Simulation summary

| Formula | System | Method | Remark | Thermochemical onset at 0 K [eV] |
|---|---|---|---|---|
| gas-phase ion-pair formation e⁻ + PhOMe → C7H7O⁺ (SMILES [CH2]Oc1ccccc1) + H⁻ + e⁻ | parent molecule: anisole | CCSD(T)//ωB97X-D3(BJ) | not checked against measurements | 10.30 |
| gas-phase dissociative electron attachment e⁻ + IrMeCl2 → IrMeCl + Cl⁻ | - | r²SCAN-D4//ωB97X-D3(BJ) | not checked against measurements; a ground state's spin is unsure | 0.35 |
| gas-phase ion-pair formation e⁻ + BCl2(OSiMe3) → BCl2⁺ + OSiMe3⁻ + e⁻ | - | B2GP-PLYP-D3(BJ)//ωB97X-D3(BJ) | not checked against measurements | 10.87 |
| dissociative ionization of gaseous GaH(NH3) to GaH⁺ + NH3 + 2e⁻ by electron impact | - | ωB97M-V//ωB97X-D3(BJ) | not checked against measurements | 8.82 |
| the gas-phase dissociative ionization e⁻ + Ti(NEtMe) → Ti⁺ + NEtMe + 2 e⁻ | - | B2GP-PLYP-D3(BJ)//ωB97X-D3(BJ) | not checked against measurements; a ground state's spin is unsure | 9.54 |
| dissociative ionization of gaseous BCl2(NCO) to BCl2⁺ + NCO + 2e⁻ by electron impact | - | ωB97M-V//ωB97X-D3(BJ) | not checked against measurements | 12.95 |
| gas-phase dissociative electron attachment e⁻ + SiBr(OMe)3 → SiBr(OMe)2⁻ + OCH3 | - | r²SCAN-D4//ωB97X-D3(BJ) | not checked against measurements | 2.84 |
| gas-phase dissociative ionization e⁻ + InMe(AsH3) → InMe⁺ + AsH3 + 2 e⁻ | - | r²SCAN-D4//ωB97X-D3(BJ) | not checked against measurements | 7.39 |
| the gas-phase ion-pair formation e⁻ + HfCpMe → HfCp⁺ + CH3⁻ + e⁻ | - | r²SCAN-D4//ωB97X-D3(BJ) | not checked against measurements; a ground state's spin is unsure | 9.03 |
| gas-phase dissociative ionization e⁻ + NEt2 → NEt⁺ (rearranged) + C2H5 + 2 e⁻ | parent molecule: diethylaminyl radical | CCSD(T)//ωB97X-D3(BJ) | not checked against measurements | 10.07 |
| gas-phase dissociative ionization e⁻ + ZnEt(OMe) → Zn(OMe)⁺ + C2H5 + 2 e⁻ | - | B2GP-PLYP-D3(BJ)//ωB97X-D3(BJ) | not checked against measurements | 11.25 |
| the gas-phase dissociative electron attachment e⁻ + GaMe3(NHMe2) → GaMe3⁻ + HNMe2 | - | B2GP-PLYP-D3(BJ)//ωB97X-D3(BJ) | not checked against measurements | 1.10 |